First-principles data

hydroxylated MgO(111), with 13.1 bridging OH per nm², after adsorbing 1.1 HF per nm² (0.92 nm² cell) was studied in r2SCAN+rVV10 (remark: a rebuilt layer, which a real surface needn't reach; from a provisional projection), where its mean F-Mg ICOHP (added F bonded to 3 Mg) equals -1.16 eV and its mean F-Mg bond order ICOBI (added F bonded to 3 Mg) equals 0.09.